Compound & Symmetry & Functional & Result \\
\hline
NaK$_{16}$Rb$_{16}$O$_8$Cl$_{15}$ & P2 & r2SCAN+rVV10 & modulus of rigidity (G) 5 GPa; Young's modulus of elasticity 15 GPa \\
(110) ordered ScSb$_{0.5}$As$_{0.5}$ surface & P4/nmm & r2SCAN & surface energy γ 0.59 J/m^2 \\
IrGe2 & Cmce & r2SCAN & ρ$_{calc}$ 11.37 g/cm³; E$_{compound}$ − E$_{competing}$ phases 42 meV atom⁻¹; cohesion energy 5.19 eV atom⁻¹; D(E$_F$) 0.34 per eV per atom \\
Ta$_{11}$ZrGe$_{24}$ & C222 & r2SCAN & atomic volume 16.2 Å3/atom \\
Ga$_{16}$Os$_6$Lu$_6$Si & Fm$\bar{3}$m & MS2 & formation energy -0.46 eV atom⁻¹ \\
(111) PtMg$_3$ surface & Pm$\bar{3}$m & r2SCAN & electron work function 4.10 eV \\
ZrNiB2 & Cmcm & r2SCAN & ρ$_{calc}$ 6.91 g/cm³; E$_{compound}$ − E$_{competing}$ phases 44 meV atom⁻¹; cohesion energy 6.47 eV atom⁻¹; D(E$_F$) 0.29 per eV per atom \\
BiLa$_4$Se$_3$ & Pmmm & r2SCAN+rVV10 & net magnetization 0.00 Bohr magnetons per atom \\